First-principles data

| crystal | symmetry | system | method | remark | result |
|---|---|---|---|---|---|
| GaAl3N3P | Cm | neutral N vacancy (site 6 of 6), 32-atom cell, from the pure elements | LDA | doubtful: it includes the strain energy of another functional's geometry | E_f 5.24 eV |
| Zr3GeN | Cmcm | Hf substituting for Zr (14-fold site), 1 in 18 | AM05 | doubtful: it includes the strain energy of another functional's geometry | substitution energy 0.09 eV |